First-principles data

[GGA-PBEsol] hcp-Ru STGB (11-22)[1-100] with V solute, 0.95 nm² per solute atom (remark: only its sign in r2SCAN was checked against measurements): ΔW_sep per solute atom (Rice-Wang), solute at the most stable site of either fracture surface, negative for embrittlement = -0.32 eV
[r²SCAN] oxygen at the coincidence-lattice interface between the (111) face of Cu and the (110) face of W, 1.11 nm² of interface per solute atom, supercell with 10:8 surface cells, rotation angle 5.3°, in-plane strains in W of -0.3% and -2.3% (remark: this method missed its lab check; an idealized interface, with no sites tried inside the W; the conductor would break within itself first): Rice-Wang ΔW_sep per solute, solute retained on the cleaved Cu surface (< 0 embrittling) = -0.40 eV, ΔW_sep per unit area, solute staying with the Cu slab on separation = -0.06 J/m^2
[RPBE] Pt at the (530)[001] Σ17 symmetric tilt GB in bcc Mo, 0.87 nm² per solute atom (remark: only its sign in r2SCAN was checked against measurements): ΔW_sep per solute atom (Rice-Wang), solute at the most stable site of either fracture surface, negative for embrittlement = -0.49 eV
[GGA-PBEsol] Co solute atom at the Σ3 (111) symmetric tilt grain boundary about [1-10] in fcc Ir, 0.77 nm² per solute atom (remark: only its sign in r2SCAN was checked against measurements): ΔW_sep per solute atom (Rice-Wang), solute at the most stable site of either fracture surface, negative for embrittlement = -0.04 eV
[r²SCAN] Pt solute atom at the Σ3 (112) symmetric tilt grain boundary about [1-10] in fcc Cu, 0.63 nm² per solute atom (remark: only its sign was checked against measurements): ΔW_sep per solute atom (Rice-Wang), solute at the most stable site of either fracture surface, negative for embrittlement = -0.01 eV, change in work of separation per area, solute in the most favourable surface site on either side of the fracture = 0.00 J/m^2
[RPBE] RhAl (CsCl prototype), Σ5 (310)[001] symmetric tilt GB, Ta on Al site, 0.84 nm² per solute atom (remark: not checked against measurements): ΔW_sep per solute atom (Rice-Wang), solute at the most stable site of either fracture surface, negative for embrittlement = -0.06 eV
[GGA-PBEsol] Ti_Al substitutional defect at the NiAl(110)/Ru(0001) coincidence-lattice interface, 0.93 nm² of interface per solute atom, supercell with 8:15 surface cells, rotation angle 30°, in-plane strains in Ru of -0.2% and -2.2% (remark: the same calculation in r2SCAN missed its lab check; an idealized interface, with no sites tried inside the Ru; the conductor would break within itself first): Rice-Wang ΔW_sep per solute, solute retained on the cleaved Ru surface (< 0 embrittling) = 1.84 eV
[r²SCAN] Ga at the Cu(111)/TiN(111) coincidence interface with Ti-terminated TiN, interfacial solute density of one atom per 0.66 nm², 4:3 surface cells in coincidence at 30°, TiN side strained by -2.4% and -2.4% (remark: this method missed its lab check; an idealized interface, with no sites tried inside the TiN; the conductor would break within itself first): change in Griffith work of interfacial separation per solute atom (Rice-Wang, negative if embrittling), solute on the TiN fracture surface = 0.28 eV, areal change in work of separation caused by the solute (negative if embrittling), solute on the TiN fracture surface = 0.07 J/m^2
[GGA-PBEsol] Cl-for-Mo substitution at the coincidence interface of TiN(001) on tetragonal MoSi₂(110), interfacial solute density of one atom per 1.06 nm², 6:12 surface cells in coincidence at 1.7°, TiN side strained by 2.7% and -3.8% (remark: the same calculation in r2SCAN missed its lab check; an idealized interface, with no sites tried inside the TiN; a lower, rearranged form on a fracture surface isn't counted): change in Griffith work of interfacial separation per solute atom (Rice-Wang, negative if embrittling), solute on the TiN fracture surface = -2.44 eV
[RPBE] substitutional W on Si sites at the (101) twin boundary of MnP-type NiSi, 1.01 nm² per solute atom (remark: not checked against measurements; the fracture surfaces are metastable; may depend strongly on the coverage): ΔW_sep per solute atom (Rice-Wang), solute at the most stable site of either fracture surface, negative for embrittlement = 0.11 eV
[r²SCAN] Mg on the Ti site at the (131) twin boundary in C54 TiSi₂, Γ = 1/0.73 atoms/nm², orthorhombic axes labelled so that a < b < c (remark: not checked against measurements; may depend strongly on the coverage): Rice-Wang embrittlement energy per solute atom, signed negative for embrittlers and positive for cohesion enhancers, solute not redistributed after cleavage = -0.63 eV, solute-induced change in work of separation, without solute migration to a more stable surface site = -0.14 J/m^2, as-cleaved fracture-surface segregation energy relative to substitutional solute in bulk TiSi₂ (negative = attractive) = -1.13 eV
[r²SCAN] Cr impurity in the Σ5 (001) twist GB of fcc Rh, 0.72 nm² per solute atom (remark: only its sign was checked against measurements): ΔW_sep per solute atom (Rice-Wang), solute at the most stable site of either fracture surface, negative for embrittlement = -0.14 eV, change in work of separation per area, solute in the most favourable surface site on either side of the fracture = -0.03 J/m^2
[r²SCAN] P on the Mo site at the tetragonal MoSi₂(110)/Ti(0001) coincidence interface, 0.71 nm² of interface per solute atom, supercell with 4:9 surface cells, rotation angle 0.1°, in-plane strains in Ti of 2.8% and 2.5% (remark: this method missed its lab check; an idealized interface, with no sites tried inside the Ti; the conductor would break within itself first): change in Griffith work of interfacial separation per solute atom (Rice-Wang, negative if embrittling), solute on the MoSi₂ fracture surface = 0.79 eV, areal change in work of separation caused by the solute (negative if embrittling), solute on the MoSi₂ fracture surface = 0.18 J/m^2
[GGA-PBEsol] F at the (530)[001] Σ17 symmetric tilt GB in bcc W, 0.88 nm² per solute atom (remark: only its sign in r2SCAN was checked against measurements; a lower, rearranged form isn't counted): Rice-Wang embrittlement energy per solute atom, signed negative for embrittlers and positive for cohesion enhancers, solute not redistributed after cleavage = -3.09 eV
[RPBE] magnesium at the coincidence interface joining Ru(0001) to β-Si₃N₄(0001), interfacial solute density of one atom per 1.58 nm², 25:3 surface cells in coincidence at 30°, Si₃N₄ side strained by 2.6% and 2.6% (remark: the same calculation in r2SCAN missed its lab check; an idealized interface, with no sites tried inside the Si3N4; the fracture surfaces are metastable; includes a transfer of charge that parted faces wouldn't have): change in Griffith work of interfacial separation per solute atom (Rice-Wang, negative if embrittling), solute on the Si₃N₄ fracture surface = -0.31 eV
[RPBE] Cu substituting for Co at the coincidence interface of Si-terminated CoSi2(111) with Ru(0001), one solute atom per 0.86 nm², matched at 7:13 surface cells, rotated by 5.2°, Ru strained by 2% and 2% (remark: the same calculation in r2SCAN missed its lab check; an idealized interface, with no sites tried inside the Ru; the conductor would break within itself first): change in Griffith work of interfacial separation per solute atom (Rice-Wang, negative if embrittling), solute on the CoSi₂ fracture surface = -0.24 eV
[r²SCAN] sulfur at the coincidence-lattice interface between the (111) face of Cu and the (110) face of Mo, 1.11 nm² of interface per solute atom, supercell with 10:8 surface cells, rotation angle 5.3°, in-plane strains in Mo of 0.3% and -1.7% (remark: this method missed its lab check; an idealized interface, with no sites tried inside the Mo; the conductor would break within itself first): Rice-Wang ΔW_sep per solute, solute retained on the cleaved Mo surface (< 0 embrittling) = -3.23 eV, ΔW_sep per unit area, solute staying with the Mo slab on separation = -0.47 J/m^2
[RPBE] N segregated at the Σ5 (310)[001] symmetric tilt grain boundary in fcc Au, 0.54 nm² per solute atom (remark: only its sign in r2SCAN was checked against measurements): ΔW_sep per solute atom (Rice-Wang), solute at the most stable site of either fracture surface, negative for embrittlement = -0.63 eV
[r²SCAN+rVV10] O at the coincidence interface of Cu(111) with two sheets of 2H-MoS2, one solute atom per 1.04 nm², matched at 19:12 surface cells, rotated by 6.6°, MoS2 strained by -0.2% and -0.2% (remark: the same calculation in r2SCAN missed its lab check; an idealized interface, with no sites tried inside the MoS2; includes a transfer of charge that parted faces wouldn't have): change in Griffith work of interfacial separation per solute atom (Rice-Wang, negative if embrittling), solute on the MoS₂ fracture surface = 0.31 eV, areal change in work of separation caused by the solute (negative if embrittling), solute on the MoS₂ fracture surface = 0.05 J/m^2
[RPBE] Rh at the coincidence interface of Mo(001) with TiN(001), one solute atom per 0.79 nm², matched at 8:9 surface cells, rotated by 45°, TiN strained by -0.7% and -0.7% (remark: the same calculation in r2SCAN missed its lab check; an idealized interface, with no sites tried inside the TiN): Rice-Wang ΔW_sep per solute, solute retained on the cleaved Mo surface (< 0 embrittling) = 0.81 eV
[GGA-PBEsol] Zr-for-Al substitution at the Σ5 (310)[001] STGB of θ-CuAl₂, 0.91 nm² per solute atom (remark: not checked against measurements): Rice-Wang embrittlement energy per solute atom, signed negative for embrittlers and positive for cohesion enhancers, solute not redistributed after cleavage = 0.63 eV
[GGA-PBEsol] Mg substituted on the Co sublattice at the Si-terminated CoSi₂(111) ‖ N-terminated WC-type TaN(0001) coincidence interface, interfacial solute density of one atom per 0.86 nm², 7:12 surface cells in coincidence at 10.9°, TaN side strained by -2.2% and -2.2% (remark: the same calculation in r2SCAN missed its lab check; an idealized interface, with no sites tried inside the TaN; may depend strongly on the coverage; a lower structure may exist; the clean interface may be only metastable; the conductor would break within itself first; the fracture surfaces are metastable): change in Griffith work of interfacial separation per solute atom (Rice-Wang, negative if embrittling), solute on the TaN fracture surface = -1.03 eV
[RPBE] S_Si at the NiSi₂(111) (Si-terminated)/TaN(0001) (WC-type, Ta-terminated) coincidence interface, interfacial solute density of one atom per 0.88 nm², 7:12 surface cells in coincidence at 10.9°, TaN side strained by -1% and -1% (remark: the same calculation in r2SCAN missed its lab check; an idealized interface, with no sites tried inside the TaN; the conductor would break within itself first): change in Griffith work of interfacial separation per solute atom (Rice-Wang, negative if embrittling), solute on the TaN fracture surface = -3.19 eV
[RPBE] Al replacing Mo at the (103)[010] STGB in C11b MoSi₂, 0.99 nm² per solute atom (remark: not checked against measurements): ΔW_sep per solute atom (Rice-Wang), solute at the most stable site of either fracture surface, negative for embrittlement = -2.39 eV
[RPBE] zinc at the coincidence-lattice interface between the (110) face of Mo and the (0001) face of Ru, 1.05 nm² of interface per solute atom, supercell with 15:16 surface cells, rotation angle 24.7°, in-plane strains in Ru of 3% and 0.9% (remark: the same calculation in r2SCAN missed its lab check; an idealized interface, with no sites tried inside the Ru): Rice-Wang ΔW_sep per solute, solute retained on the cleaved Ru surface (< 0 embrittling) = -0.52 eV
[RPBE] Sn at the coincidence interface of Ir(111) with Ta-terminated WC-type TaN(0001), one solute atom per 1.02 nm², matched at 16:13 surface cells, rotated by 13.9°, TaN strained by 2.7% and 2.7% (remark: the same calculation in r2SCAN missed its lab check; an idealized interface, with no sites tried inside the TaN; the conductor would break within itself first): change in Griffith work of interfacial separation per solute atom (Rice-Wang, negative if embrittling), solute on the TaN fracture surface = -1.55 eV
[GGA-PBEsol] interstitial B at the coincidence interface of NiAl(110) with O-terminated α-quartz SiO₂(0001), interfacial solute density of one atom per 1.74 nm², 15:8 surface cells in coincidence at 30°, SiO₂ side strained by 2.9% and 0.8% (remark: the same calculation in r2SCAN missed its lab check; an idealized interface, with no sites tried inside the SiO2; the partner has distorted; may depend strongly on the coverage; on the faces it's nearly two separate defects; the fracture surfaces are metastable; the conductor would break within itself first; the bare oxygen-rich face may have a lower form): change in Griffith work of interfacial separation per solute atom (Rice-Wang, negative if embrittling), solute on the NiAl fracture surface = 0.17 eV
[GGA-PBEsol] Mo at the coherent Ir(111)/Ru(0001) interface, 0.77 nm² of interface per solute atom, supercell with 1:1 surface cells, rotation angle 0°, in-plane strains in Ru of 0.5% and 0.5% (remark: the same calculation in r2SCAN missed its lab check; an idealized interface, with no sites tried inside the Ru; the conductor would break within itself first): Rice-Wang ΔW_sep per solute, solute retained on the cleaved Ru surface (< 0 embrittling) = 2.23 eV
[r²SCAN] Al substituting for Co at the coincidence interface of Si-terminated CoSi₂(111) with Si-terminated 3C-SiC(111), interfacial solute density of one atom per 1.10 nm², 9:13 surface cells in coincidence at 13.9°, SiC side strained by 1.5% and 1.5% (remark: this method missed its lab check; an idealized interface, with no sites tried inside the SiC; includes a transfer of charge that parted faces wouldn't have): change in Griffith work of interfacial separation per solute atom (Rice-Wang, negative if embrittling), solute on the SiC fracture surface = -1.31 eV, areal change in work of separation caused by the solute (negative if embrittling), solute on the SiC fracture surface = -0.19 J/m^2
[r²SCAN] Cl substituting for Si at the coincidence interface of C54 TiSi2(001) with bcc Ta(110), one solute atom per 1.18 nm², matched at 6:15 surface cells, rotated by 10.7°, Ta strained by 1.6% and 0.2%, with a the shortest axis and c the longest (remark: this method missed its lab check; an idealized interface, with no sites tried inside the Ta; the conductor would break within itself first): Rice-Wang ΔW_sep per solute, solute retained on the cleaved Ta surface (< 0 embrittling) = -3.34 eV, ΔW_sep per unit area, solute staying with the Ta slab on separation = -0.45 J/m^2
[GGA-PBEsol] Mn-segregated Ru(0001)/α-quartz SiO₂(0001) coincidence interface, O-terminated, interfacial solute density of one atom per 0.82 nm², 13:4 surface cells in coincidence at 13.9°, SiO₂ side strained by -0.9% and -0.9% (remark: the same calculation in r2SCAN missed its lab check; an idealized interface, with no sites tried inside the SiO2; the fracture surfaces are metastable; the bare oxygen-rich face may have a lower form): Rice-Wang ΔW_sep per solute, solute retained on the cleaved Ru surface (< 0 embrittling) = 0.81 eV
[GGA-PBEsol] Mn-for-Sc substitution at the CSL interface of Al₃Sc(111) and N-terminated TiN(111), interfacial solute density of one atom per 0.87 nm², 1:4 surface cells in coincidence at 0°, TiN side strained by -3.4% and -3.4% (remark: the same calculation in r2SCAN missed its lab check; an idealized interface, with no sites tried inside the TiN; the conductor would break within itself first): change in Griffith work of interfacial separation per solute atom (Rice-Wang, negative if embrittling), solute on the Al₃Sc fracture surface = -0.38 eV